According to PBEsol, PbZnO$_{2}$ (space group #62) (at 8 GPa) has a computed electronic band gap of 1.48 eV.